DFT results

AlIn₂O₆Sc (Cm) was studied in GGA-PBE, where its mean separation ⟨d⟩ between scandium and its 6 closest neighbors equals 2.128 angstrom and its mean separation ⟨d⟩ between aluminum and its 6 closest neighbors equals 2.018 angstrom. Al₄GaIn₂O₁₂Sc (P1) was studied in GGA-PBEsol, where its mean separation ⟨d⟩ between scandium and its 6 closest neighbors equals 2.121 angstrom. Sb₃Sc₂Y (Immm) was studied in GGA-PBE, where its mean separation ⟨d⟩ between scandium and its 6 closest neighbors equals 2.977 angstrom. Al₂In₃N₆Sc (P2/m) was studied in r²SCAN, where its mean separation ⟨d⟩ between scandium and its 6 closest neighbors equals 2.211 angstrom and its mean separation ⟨d⟩ between aluminum and its 6 closest neighbors equals 2.175 angstrom. Y9Sc2InN12 (C2/m) was studied in GGA-PBE, where its mean separation ⟨d⟩ between scandium and its 6 closest neighbors equals 2.340 angstrom and its mean separation ⟨d⟩ between indium and its 6 closest neighbors equals 2.434 angstrom. Within GGA-PBE, Al₂N₆ScY₃ (C2) is found to have a mean separation ⟨d⟩ between scandium and its 6 closest neighbors of 2.288 angstrom and a mean separation ⟨d⟩ between yttrium and its 6 closest neighbors of 2.375 angstrom. Within GGA-PBEsol, LuO₇Sc₂Ta (C222₁) is found to have a mean separation ⟨d⟩ between scandium and its 6 closest neighbors of 2.165 angstrom.